{"formula": "ordered Si0.5Ge0.25Sn0.25", "sg": "R3m, rhombohedral", "xc": "GFN1-xTB (tight binding)", "cell volume per atom [Å³ per atom]": 25}
{"formula": "cinnabar (mercuric sulfide)", "case": "-3% biaxial strain parallel to (10-10)", "xc": "HSE06+D3(BJ)", "theoretical band gap E_g [eV]": 2.1, "lab value": "unstrained HgS (red HgS, P3121): band gap 2.1 eV"}
{"formula": "antiperovskite Ca3AuN", "case": "under uniaxial strain of -1.2% in the [001] direction", "xc": "PET-MAD-S 1.6 (machine-learned potential)", "remark": "without LO-TO splitting", "highest Γ-point phonon frequency [1/cm]": 373}
{"formula": "GaScIn2N4", "sg": "Cmmm", "xc": "HSE06 hybrid DFT", "theoretical band gap E_g [eV]": 2.0}
{"formula": "Mg3Hf3Ir3In2Ga", "sg": "Imm2, orthorhombic", "xc": "r2SCAN+rVV10", "remark": "doubtful", "effective mass of electrons [m_0]": 1.07}
{"formula": "Fe3S4", "sg": "Fd-3m", "xc": "PBEsol+SOC", "remark": "doubtful", "magnetization M [Bohr magnetons per atom]": 0.3}
{"formula": "CsRb2MnO4", "sg": "I-4, tetragonal", "xc": "HISS", "magnetization M [Bohr magnetons per atom]": 0.2}
{"formula": "ordered Sc0.375In0.375Ga0.25N", "sg": "P2/m, monoclinic", "case": "+2.4% biaxial strain parallel to (010)", "xc": "GGA-PBEsol", "cell volume per atom [Å³ per atom]": 12}
{"formula": "B2 ruthenium aluminide", "case": "-1.5% biaxial strain parallel to (110)", "xc": "DFT-LDA", "remark": "without LO-TO splitting", "highest Γ-point phonon frequency [1/cm]": 359}
{"formula": "ordered Mg0.25Cd0.75Se0.75S0.25", "sg": "R3m, rhombohedral", "xc": "r2SCAN+D3(BJ)-ATM", "mean electronic dielectric constant ε_∞": 5.554, "directionally averaged long-wavelength refractive index": 2.357}
{"formula": "HfRuCoZn", "sg": "F-43m, cubic", "xc": "HSEsol", "remark": "without LO-TO splitting", "highest Γ-point phonon frequency [1/cm]": 207}
{"formula": "ZrCoNiZn", "sg": "F-43m", "xc": "PBEsol+SOC", "mean density of states in a window of roughly ±0.2 eV centred on E_F [states/eV per atom]": 0.841}